[scalar-relativistic Hartree-Fock] isolated Al⁰–Rb⁰ atom pair, lowest electronic state found, classical scattering by the repulsive part of the potential, by centre-of-mass energy (remark: not checked against measurements): elastic momentum-transfer cross section Qm at 100 eV = 3.99 Å², elastic momentum-transfer cross section Qm at 300 eV = 2.14 Å², elastic momentum-transfer cross section Qm at 1000 eV = 1.02 Å², elastic momentum-transfer cross section Qm at 3000 eV = 0.467 Å²
[scalar-relativistic MP2] an isolated pair of neutral O and Te atoms, lowest electronic state found, classical scattering by the repulsive part of the potential, by centre-of-mass energy (remark: not checked against measurements): elastic momentum-transfer cross section Qm at 100 eV = 3.15 Å², elastic momentum-transfer cross section Qm at 300 eV = 1.88 Å², elastic momentum-transfer cross section Qm at 1000 eV = 0.914 Å², elastic momentum-transfer cross section Qm at 3000 eV = 0.416 Å²
[scalar-relativistic r²SCAN] isolated Ne⁰–Pb⁰ atom pair, lowest electronic state found, classical scattering by the repulsive part of the potential, by centre-of-mass energy (remark: not checked against measurements): elastic momentum-transfer cross section Qm at 100 eV = 3.78 Å², elastic momentum-transfer cross section Qm at 300 eV = 2.29 Å², elastic momentum-transfer cross section Qm at 1000 eV = 1.16 Å², elastic momentum-transfer cross section Qm at 3000 eV = 0.572 Å²
[scalar-relativistic MP2] isolated Mg⁰–Ag⁰ atom pair, lowest electronic state found, classical scattering by the repulsive part of the potential, by centre-of-mass energy (remark: not checked against measurements): elastic momentum-transfer cross section Qm at 100 eV = 3.63 Å², elastic momentum-transfer cross section Qm at 300 eV = 2.18 Å², elastic momentum-transfer cross section Qm at 1000 eV = 1.07 Å², elastic momentum-transfer cross section Qm at 3000 eV = 0.510 Å²
[scalar-relativistic r²SCAN] isolated Ge⁰–Ru⁰ atom pair, lowest electronic state found, classical scattering by the repulsive part of the potential, by centre-of-mass energy (remark: not checked against measurements): elastic momentum-transfer cross section Qm at 100 eV = 4.30 Å², elastic momentum-transfer cross section Qm at 300 eV = 2.74 Å², elastic momentum-transfer cross section Qm at 1000 eV = 1.48 Å², elastic momentum-transfer cross section Qm at 3000 eV = 0.803 Å²
[scalar-relativistic CCSD(T)] isolated Be⁰–I⁰ atom pair, lowest electronic state found, classical scattering by the repulsive part of the potential, by centre-of-mass energy (remark: not checked against measurements): elastic momentum-transfer cross section Qm at 100 eV = 2.72 Å², elastic momentum-transfer cross section Qm at 300 eV = 1.43 Å², elastic momentum-transfer cross section Qm at 1000 eV = 0.627 Å²
[scalar-relativistic PBE0] isolated Rh⁰–W⁰ atom pair, lowest electronic state found, classical scattering by the repulsive part of the potential, by centre-of-mass energy (remark: not checked against measurements): elastic momentum-transfer cross section Qm at 100 eV = 4.75 Å², elastic momentum-transfer cross section Qm at 300 eV = 3.25 Å², elastic momentum-transfer cross section Qm at 1000 eV = 1.95 Å², elastic momentum-transfer cross section Qm at 3000 eV = 1.11 Å²
[scalar-relativistic r²SCAN] isolated B⁰–Pb⁰ atom pair, lowest electronic state found, classical scattering by the repulsive part of the potential, by centre-of-mass energy (remark: not checked against measurements): elastic momentum-transfer cross section Qm at 100 eV = 2.89 Å², elastic momentum-transfer cross section Qm at 300 eV = 1.66 Å², elastic momentum-transfer cross section Qm at 1000 eV = 0.801 Å², elastic momentum-transfer cross section Qm at 3000 eV = 0.360 Å²
[scalar-relativistic Hartree-Fock] isolated Sc⁰–Au⁰ atom pair, lowest electronic state found, classical scattering by the repulsive part of the potential, by centre-of-mass energy (remark: not checked against measurements): elastic momentum-transfer cross section Qm at 100 eV = 4.44 Å², elastic momentum-transfer cross section Qm at 300 eV = 2.78 Å², elastic momentum-transfer cross section Qm at 1000 eV = 1.56 Å², elastic momentum-transfer cross section Qm at 3000 eV = 0.830 Å²
[scalar-relativistic ωB97M-V] an isolated pair of neutral Fe and Au atoms, lowest electronic state found, classical scattering by the repulsive part of the potential, by centre-of-mass energy (remark: not checked against measurements): elastic momentum-transfer cross section Qm at 100 eV = 4.41 Å², elastic momentum-transfer cross section Qm at 300 eV = 2.79 Å², elastic momentum-transfer cross section Qm at 1000 eV = 1.60 Å², elastic momentum-transfer cross section Qm at 3000 eV = 0.893 Å²
[scalar-relativistic r²SCAN] an isolated pair of neutral La and Os atoms, lowest electronic state found, classical scattering by the repulsive part of the potential, by centre-of-mass energy (remark: not checked against measurements): elastic momentum-transfer cross section Qm at 100 eV = 5.32 Å², elastic momentum-transfer cross section Qm at 300 eV = 3.69 Å², elastic momentum-transfer cross section Qm at 1000 eV = 2.21 Å², elastic momentum-transfer cross section Qm at 3000 eV = 1.25 Å²
[scalar-relativistic Hartree-Fock] isolated Br⁰–Pd⁰ atom pair, lowest electronic state found, classical scattering by the repulsive part of the potential, by centre-of-mass energy (remark: not checked against measurements): elastic momentum-transfer cross section Qm at 100 eV = 4.57 Å², elastic momentum-transfer cross section Qm at 300 eV = 2.97 Å², elastic momentum-transfer cross section Qm at 1000 eV = 1.66 Å², elastic momentum-transfer cross section Qm at 3000 eV = 0.863 Å²
[scalar-relativistic MP2] an isolated pair of neutral Cd and I atoms, lowest electronic state found, classical scattering by the repulsive part of the potential, by centre-of-mass energy (remark: not checked against measurements; less sure, as one determinant describes the pair poorly): elastic momentum-transfer cross section Qm at 300 eV = 3.62 Å²
[scalar-relativistic r²SCAN] homonuclear pair of neutral ruthenium atoms in isolation, lowest electronic state found, classical scattering by the repulsive part of the potential, by centre-of-mass energy (remark: not checked against measurements): elastic momentum-transfer cross section Qm at 100 eV = 4.41 Å², elastic momentum-transfer cross section Qm at 300 eV = 2.99 Å², elastic momentum-transfer cross section Qm at 1000 eV = 1.78 Å², elastic momentum-transfer cross section Qm at 3000 eV = 0.968 Å²
[scalar-relativistic MP2] isolated He⁰–Ru⁰ atom pair, lowest electronic state found, classical scattering by the repulsive part of the potential, by centre-of-mass energy (remark: not checked against measurements; less sure, as one determinant describes the pair poorly): elastic momentum-transfer cross section Qm at 3000 eV = 0.117 Å²
[scalar-relativistic LDA] isolated Sn⁰–Pb⁰ atom pair, lowest electronic state found, classical scattering by the repulsive part of the potential, by centre-of-mass energy (remark: not checked against measurements): elastic momentum-transfer cross section Qm at 100 eV = 5.80 Å², elastic momentum-transfer cross section Qm at 300 eV = 3.89 Å², elastic momentum-transfer cross section Qm at 1000 eV = 2.28 Å², elastic momentum-transfer cross section Qm at 3000 eV = 1.28 Å²